Q: What does DD-r²SCAN give for cobalt on the hafnium site (Co<sub>Hf</sub>) in baddeleyite-type hafnium(IV) oxide (N↑ − N↓ equivalent to 3 μB at q = +2 and 2 μB at q = +1, higher-lying local minimum at q = +2) (remark: the same atoms are lower as another defect; the spin is unsure)?
A: The mass-weighted displacement ΔQ between the charge states (+2/+1) is 3.41 amu^½ Å and the largest displacement of an atom between the charge states (+2/+1) is 0.16 Å.

Q: What does harmonic transition-state theory on r²SCAN+rVV10//rev-vdW-DF2 give for the reaction Ru(dmbd)(CO)* → Ru(CO)* + dmbd* on Ru/Si-terminated CsCl-type RuSi(110) (dmbd: 2,3-dimethylbutadiene) (remark: the same calculation in rev-vdW-DF2 missed its lab check on barriers)?
A: The log10 of the forward rate constant in s⁻¹ (200 °C) is -6.4, the log10 of the forward rate constant in s⁻¹ (300 °C) is -2.7, the log10 of the forward rate constant in s⁻¹ (400 °C) is -0.2 and the log10 of the backward rate constant in s⁻¹ (300 °C, per site at unit coverages) is 6.7.

Q: What does LAK give for hydrogen interstitial in an ruthenium(0001)/amorphous Al<sub>2</sub>O<sub>3</sub>/ruthenium(0001) stack (in the electrode, 3.1 Å from interface 1, 10.5×10¹³ cm⁻²) (remark: one site in one model)?
A: The Bader charge of the H atom is -0.32 e.

Q: What does ωB97M-V//ωB97X-D3(BJ) give for the gas-phase dissociation Pt(O2CH)⁺ → Pt + O2CH⁺ (rearranged) (remark: not checked against measurements; a ground state's spin is unsure)?
A: The dissociation energy at 0 K is 2.01 eV.